formula & symmetry & case & theory & remark & result \\
\hline
GdAu2Si2 & I4/mmm & (100) surface, 4.2 Å film & HSE12s & - & density of states within about 0.2 eV of the Fermi level 0.233 states/eV per atom; spin polarisation near the Fermi level 5.56 %; largest spin moment on one atom 7.143 μB \\
TaWS$_2$Se$_2$ & R3m, #160 & neutral S vacancy defect (next to 3 W), vs. pure elements, 24 atoms/cell & DFT-HSE06 & doubtful: it includes the strain energy of another functional's geometry & formation energy 3.72 eV \\